DFT results

formula  symmetry  functional  remark  formation energy [eV per atom]
CrMnAl  I4mm, #107  DFT-HSE06  -  0.72
MgScTi  P4/nmm, #129  optB88-vdW  -  0.02
CdLa2N2  I4/mmm, #139  DFT-HSE06  doubtful: it includes the strain energy of another functional's geometry  -0.95
Pb4CdS3Se2  I4mm  r2SCAN+SOC  -  -0.57
LaAuGe2  R-3m, #166  DFT-HSE06  -  -0.60
ZrCu4Al  F-43m, #216  PET-MAD-S 1.6 (machine-learned potential)  -  -0.22
InGaTe3  P21/m, #11  optB88-vdW  doubtful: it includes the strain energy of another functional's geometry  -0.20
Ca2ScTaO6  P4/mmm  DFT-PBEsol  -  -3.13
Sc3Ir3Rh3AlGa2  Imm2, #44  DFT-HSE06  -  -1.18
ordered GaAlTe0.5Se2.5  Cm, #8  DFT (LDA)  -  -0.63
Mn2FeAl3  P4/mmm  DFT (LDA)  doubtful: it includes the strain energy of another functional's geometry  -0.27
Ta2NbIr  Fm-3m  RPA@r2SCAN  -  -0.43
HfTa2Al4  I4/mmm, #139  AM05  -  -0.30
Na2ZnSnSeTe3  Cm, #8  DFT-r2SCAN  -  -0.66
Sr2SiAl7  P-4m2, #115  DFT-r2SCAN  -  -0.23
Ta4CoCuAl4  Amm2, #38  mBEEF  doubtful: it includes the strain energy of another functional's geometry  -0.28